At the CCSD(T)//ωB97X-D3(BJ) level, the gas-phase dissociative electron attachment e⁻ + InH2(OMe) → InH2 + OCH3⁻ (remark: not checked against measurements) shows a 0 K thermochemical threshold energy of 1.88 eV.
According to PBE0-D3(BJ)//ωB97X-D3(BJ), the gas-phase dissociative electron attachment e⁻ + GeMe3(CF3) → GeMe3 + CF3⁻ (remark: not checked against measurements) has a 0 K thermochemical threshold energy of 1.87 eV.
At the B2GP-PLYP-D3(BJ)//ωB97X-D3(BJ) level, the GeH(OH)⁺ + H + 2e⁻ channel in electron ionization of gaseous GeH₂(OH) (remark: not checked against measurements) shows a 0 K thermochemical threshold energy of 10.72 eV.
At the ωB97M-V//ωB97X-D3(BJ) level, the gas-phase dissociative ionization e⁻ + TiCl2(OtBu) → TiCl(OtBu) + Cl⁺ + 2 e⁻ (remark: not checked against measurements) shows a 0 K thermochemical threshold energy of 17.70 eV.
At the PBE0-D3(BJ)//ωB97X-D3(BJ) level, the gas-phase dissociative electron attachment e⁻ + TiEtCl → TiCl⁻ + C2H5 (remark: not checked against measurements) shows a 0 K thermochemical threshold energy of 1.48 eV.
At the B2GP-PLYP-D3(BJ)//ωB97X-D3(BJ) level, the gas-phase dissociative electron attachment e⁻ + InMe2(CH2tBu) → InMe2⁻ + CH2tBu (remark: not checked against measurements) shows a 0 K thermochemical threshold energy of 1.35 eV.
According to PBE0-D3(BJ)//ωB97X-D3(BJ), the gas-phase dissociative ionization e⁻ + Ti(C5Me5)(OMe)3 → Ti(OMe)3⁺ + C5Me5 + 2 e⁻ (remark: not checked against measurements) has a 0 K thermochemical threshold energy of 9.45 eV.
At the r2SCAN-D4//ωB97X-D3(BJ) level, the ionizing electron–GaCl₂(AsH₃) collision in the gas phase that yields the GaCl₂ cation, a neutral AsH₃ fragment and 2 free electrons (remark: not checked against measurements) shows a 0 K thermochemical threshold energy of 8.66 eV.
According to PBE0-D3(BJ)//ωB97X-D3(BJ), the gas-phase dissociative ionization e⁻ + RuCp(SiH3)(CO)2 → RuCp(CO)2⁺ + SiH3 + 2 e⁻ (remark: not checked against measurements) has a 0 K thermochemical threshold energy of 9.99 eV.
At the ωB97M-V//ωB97X-D3(BJ) level, the gas-phase dissociative ionization e⁻ + Ge(NMe2)2 → Ge(NMe2)⁺ + NMe2 + 2 e⁻ (remark: not checked against measurements) shows a 0 K thermochemical threshold energy of 9.27 eV.
At the r2SCAN-D4//ωB97X-D3(BJ) level, the gas-phase dissociative electron attachment e⁻ + PH(tBu) → P(tBu) + H⁻ (remark: not checked against measurements) shows a 0 K thermochemical threshold energy of 2.51 eV.
According to ωB97M-V//ωB97X-D3(BJ), the gas-phase dissociative electron attachment e⁻ + Hf(EtCp)(NMe2) → Hf(EtCp) + NMe2⁻ (remark: not checked against measurements; spin-contaminated) has a 0 K thermochemical threshold energy of 3.40 eV.